Simulation summary

HSE06@PBE gives Li9P2N [R-3m] ((10-10)-plane biaxial strain: -3%) a computed minimum direct band gap of 2.415 eV.